InGaZnO₄ (amorphous, low density, 5.53 g/cm³), In atom (bonded to 4 O and 1 H; to 5 O without the defect; 2.18 Å from the defect) at an O vacancy holding one H (charge -1; as H on metal; the missing O was bonded to 3 In and 1 Zn; nearest metals In at 1.7 Å, Zn at 2.0 Å, In at 2.5 Å, In at 2.7 Å and In at 2.8 Å)
functional: LAK on r2SCAN geometries
remark: such values missed their lab check, which had only other elements; a learned potential made the glass; it may ionize in a larger cell; metals trap two of the electrons, and in HSE06 such forms are almost never as stable as charge +1
C_Q(¹¹⁵In): -259 MHz